## silanol-terminated SiO2 (α-cristobalite, (101) face) with 4.9 single ≡Si–OH sites per nm², C atom (in C3H7Cl2HfO; bonded to H, O and 2 C) of the adsorbed product of the step O-HfCl3* + iPrOH → O-HfCl2(OiPr)* + HCl (earlier: HfCl4 binds at O-H and loses Cl as HCl), surface concentration Γ = 0.61 nm⁻²
r2SCAN on r2SCAN+rVV10 geometries results
remark: the product may have lower forms
Bader charge of C (ground state): 0.53 e
Bader charge of C (with the core hole, counting its charge): -0.54 e
adsorbate's gain of Bader electrons with the core hole (which overstates the charge transfer): 0.09

## Ru(0001) with one hcp-bound O atom per four top-layer Ru atoms (2×2 periodicity), C atom (bonded to 3 H and C; one of 3 alike) of intact adsorbed AlEt3, surface concentration Γ = 0.99 nm⁻²
r2SCAN on r2SCAN+rVV10 geometries results
Bader charge of C (ground state): -0.04 e
Bader charge of C (with the core hole, counting its charge): -1.09 e
adsorbate's gain of Bader electrons with the core hole (which overstates the charge transfer): 0.42

## Mo (Im-3m), interstitial C, 108-site supercell
r²SCAN results
Bader charge of C: -1.49 e
shortest C-Mo distance: 1.95 Å
coordination number of C: 6
relaxation volume: 8.7 Å³
lowest principal value of the elastic dipole tensor: 8.5 eV
middle principal value of the elastic dipole tensor: 8.5 eV